Within HSE06, the (001) facet of monoclinic Fr1 Ga1 S2 (C2/c) (8.2 Å thick film) is found to have an electron affinity of 2.26 eV.
The (0001) facet of hexagonal Mg3BN3 (magnesium boron nitride) (P63/m) (4.5 Å thick film) was studied in PBEsol, where its electron affinity equals 2.98 eV.